{"compound": "PdPtSi2(0 1 0)", "space_group": "Pmc2_1", "system": "6.0 Å thick film", "method": "PET-MAD-S 1.6 (machine-learned potential)", "surface energy per unit area [J/m²]": 2.02}
{"compound": "SiCO4(1 1 0)", "space_group": "C222_1", "system": "13.3 Å thick film", "method": "DFT-PBEsol", "surface energy per unit area [J/m²]": 0.23}
{"compound": "Cd2BaSb2(10-11)", "space_group": "P-3m1", "system": "11.2 Å thick film", "method": "PET-MAD-S 1.6 (machine-learned potential)", "surface energy per unit area [J/m²]": 0.35}
{"compound": "TaHf2C3(1 0 0)", "space_group": "C2/m", "system": "20.4 Å thick film", "method": "PET-OMAD-S (machine-learned potential)", "surface energy per unit area [J/m²]": 1.86}